Computed values

- β-Ga2O3, Ag replacing Ga (AgGa), charge -1, spin 1/2, on the Ga site with 6 O at a mean 2.00 Å, about C1 symmetry, nucleus: Ga with 6 O at 1.90 to 2.09 Å, 3.08 Å from the atom with the most spin: DD-PBE0 on HSE06 geometries quadrupole coupling eQVzz/h of ⁶⁹Ga 8.09 MHz, net spin on the atom (in its Voronoi cell) -0.001 electrons
- wurtzite GaN (P63mc), Zn on Ga's site next to Zn on Ga's site, charge -1, spin 1/2, about Cs symmetry, nucleus: Ga with 4 N at 1.92 to 1.95 Å, 3.7 Å from the atom with the most spin, mean of 2 alike: DD-PBE0 on HSE06 geometries quadrupole coupling eQVzz/h of ⁶⁹Ga -6.53 MHz, net spin on the atom (in its Voronoi cell) -0.002 electrons